Crystal; Symmetry; System; Functional; Remark; Theoretical E_g [eV]; expt.
InGa3As4; P3m1; -; DFT-r2SCAN; -; 0.37; In0.25Ga0.75As (alloy, F-43m): band gap 1.18 eV (film, strained on GaAs, optical measurement)
monoclinic InGaAl₂P₃As; Cm, monoclinic; -; DFT (LDA); -; 1.31; -
tetragonal HfZrPb; P4/nmm, tetragonal; -; DFT-HSE06; -; 0.00; -
rhombohedral aluminum monoxycarbide (Al₂CO); R-3m, rhombohedral; under biaxial strain of +1.5% in the (10-10) plane; GW (G0W0@r²SCAN); -; 1.94; -
rhombohedral SnIn₂Se₂Te₂; R3m, rhombohedral; -; DFT-HSE06; -; 0.00; -
orthorhombic BaSc₂Te₄; Cccm, orthorhombic; constrained to the BaIn₂Te₄ lattice; DFT-HSE06; -; 2.35; -
4H-Ge; P63/mmc; +3.6% biaxial strain in the (11-20) plane, other dimensions held; HSE12s; -; 0.00; -
TaMo2C; P63/mmc; -; DFT-PBEsol; -; 0.00; -
rutile ruthenium(IV) oxide; -; under biaxial strain of +2% in the (110) plane; DFT-HSE06; -; 0.00; unstrained RuO2 (rutile, P42/mnm): band gap 0 eV (metallic, no gap)
monoclinic arsenic tritelluride (As₂Te₃); C2/m, monoclinic; -; HSE12s; -; 0.47; As2Te3 (amorphous): optical gap 0.82 eV (298 K, Tauc gap)
Y3Sc2Al2N7; I4/mmm; -; DFT-HSE06; -; 1.13; -
chalcopyrite copper aluminium diselenide; -; -; DFT-HSE06; -; 2.28; band gap 2.65 eV (chalcopyrite, 110 K, direct)
tetragonal Pb₂GaNbO₆; P4/mmm, tetragonal; -; PBE0; -; 2.88; -
hexagonal InTa₃B₈; P6/mmm, hexagonal; -; HISS+SOC; -; 0.00; -
cubic ScHfIrRh; F-43m, cubic; -; DFT-HSE06; -; 0.00; -
monoclinic NbW₃Al₄; Pm, monoclinic; constrained to the Ti₃NbAl₄ lattice; DFT-HSE06; -; 0.00; -
monoclinic HfSn₃S₆Se₂; C2/m, monoclinic; -; evGW0@r²SCAN; -; 1.34; -
cubic Sc₅AgS₈; F-43m, cubic; -; DFT-HSE06; -; 2.41; -
tetragonal Sr₃Sc₂O₆; I4/mmm, tetragonal; under biaxial strain of +2.4% in the (001) plane; DFT-HSE06; -; 4.13; -
triclinic In₂AlGaSe₆; P1, triclinic; -; DFT-PBEsol; -; 0.94; -
trigonal Co₂Cd₂Ge; P-3m1, trigonal; -; DFT-HSE06; -; 0.00; -
orthorhombic ordered InP₀.₂₅As₀.₇₅; Pmm2, orthorhombic; -; r²SCAN0; -; 1.42; -
orthorhombic Cu₂HgGeSe₂Te₂; Fmm2, orthorhombic; -; DFT-HSE06; doubtful; 0.37; -
tetragonal Ba₂MgS₂BrCl; I4mm, tetragonal; -; DFT-r2SCAN; -; 3.00; -